Computed values

3C-SiC [F-43m], pair made of O substituting for C and a Si-site vacancy (OC–VSi), 3C polytype, charge 0, spin 1, about C3v symmetry, nucleus: C with 4 Si at 1.88 to 1.91 Å, 2.98 Å from the atom with the most spin, mean of 3 alike / PBEsol on HSE06 geometries / isotropic ¹³C hyperfine coupling a: 5.35 MHz / axial ¹³C hyperfine coupling b (A∥ = a + 2b): 1.55 MHz / net spin on the atom (in its Voronoi cell): 0.028 electrons